Computed values

[PBEsol on r2SCAN geometries] initially bare Si(100), with buckled dimers (p(2×2)), after adding 10.2 Cl per nm², one impact of a neutral 15 eV Ar atom, incident along the normal, aimed at a point 0.1 Å from the middle of the widest gap between the top atoms, on a line that passes 0.29 Å from Cl 1.1 Å below the top and 0.60 Å from Si 3.0 Å below the top, slab at 0 K (remark: not checked against measurements; one trajectory, not a mean): residual energy change ΔE (relaxed slab and departed species at rest minus unperturbed slab and free projectile) = 2.22 eV
[r2SCAN+rVV10 on r2SCAN geometries] bare α-quartz SiO2(0001) with a siloxane-bridged termination, one impact of a neutral 25 eV Ar atom, perpendicular impact, aimed 1.66 Å laterally from a surface O atom at the very top and 1.59 Å from a deeper O atom 0.2 Å beneath the top, 0 K slab (remark: not checked against measurements; a longer run might end differently; one trajectory, not a mean): lasting energy change of the relaxed slab holding the Ar and whatever left it, at rest, relative to the untouched slab and the free projectile = 1.95 eV
[r2SCAN+rVV10 on r2SCAN geometries] bare W(100), one impact of a neutral 25 eV He atom, incident along the normal, on a line that passes 1.81 Å from W at the top and 1.89 Å from W at the top, slab at 0 K (remark: not checked against measurements; one trajectory, not a mean): residual energy change ΔE (relaxed slab and departed species at rest minus unperturbed slab and free projectile) = 1.69 eV